Simulation summary

monoclinic In6P5As (Pm), S substitutional on P (S_P) (site 2 of 5), substituted fraction x = 1/10 by HSE06 -> calculated width of the largest electronic gap close to E_F 0.824 eV, calculated energy of the lowest unoccupied state relative to the highest occupied state 0.000 eV
delafossite copper indium oxide, P substitutional on O (P_O), substituted fraction x = 1/14 by r2SCAN+rVV10 -> total magnetization of the cell 1 μ_B, largest atomic spin magnetic moment 0.112 μ_B
monoclinic InLa2SrN (P2/m), Ge substitutional on In (Ge_In), substituted fraction x = 1/6 by r2SCAN+SOC -> ΔE_sub -0.27 eV
triclinic Al5InP2As4 (P1) by r²SCAN -> length of lattice vector a 4.010 Å, cell parameter along the b axis 6.587 Å, unit-cell parameter c 10.60 Å
trigonal MoCrCN (11-20) (P-3m1), thickness t = 5.5 Å by r²SCAN (remark: doubtful) -> average nearest-neighbor distance 1.987 Å, slab thickness d between the centres of the outermost atoms 4.076 Å, smallest interatomic separation 1.932 Å
monoclinic AgAu8Pd2 (100) (C2/m), thickness t = 14.0 Å by r²SCAN -> specific surface energy 1.38 J m⁻²
MnMoV2, (110)-oriented slab, ca. 8 Å thick by HSEsol -> work function 4.86 eV
tetragonal Ti2PdGe2 (100) (P4/mbm), thickness t = 6.4 Å by r²SCAN -> density of states within about 0.2 eV of the Fermi energy 0.738 states/eV per atom
trigonal Cd3Mg3STe5 (P3m1), neutral S vacancy (V_S), relative to the pure elements, supercell of 48 atoms by rMS-RPBEl (remark: doubtful: it includes the strain energy of another functional's geometry) -> formation energy E_f 2.23 eV
orthorhombic Ni4YCaSi4 (Cmmm), Au substitutional on Ni (Au_Ni), substituted fraction x = 1/12 by AM05 -> density of states within about 0.4 eV of the Fermi energy 0.611 states/eV per atom
orthorhombic PdPt3W2 (110) (Pmm2), thickness t = 9.0 Å by r²SCAN -> density of states within about 0.2 eV of the Fermi energy 0.524 states/eV per atom
hexagonal Zn5Sr (P6/mmm), Zr substitutional on Sr (Zr_Sr), substituted fraction x = 1/6 by r2SCAN+D3(BJ) -> density of states within about 0.4 eV of the Fermi energy 0.352 states/eV per atom
monoclinic Sn2PbK2Se4 (C2/m) by HSE06 -> Sn–neighbour distance averaged over the 3 closest atoms 2.730 Å
cubic IrKCs2H6 (110) (Fm-3m), thickness t = 6.2 Å by HSE06 -> CBM depth below vacuum 1.17 eV
trigonal In2BAs3 (P3m1), Fe substitutional on In (Fe_In) (site 4 of 4), substituted fraction x = 1/16 by r²SCAN (remark: doubtful: the moment doesn't fit the electron count, so bands are partly filled on this k-mesh) -> total magnetization of the cell 3.579 μ_B, largest atomic spin magnetic moment 3.068 μ_B
Au5Cu4Ga2 (C2/m), (100) surface, 8.6 Å film by r²SCAN (remark: doubtful: it includes the strain energy of another functional's geometry) -> specific surface energy 1.16 J m⁻²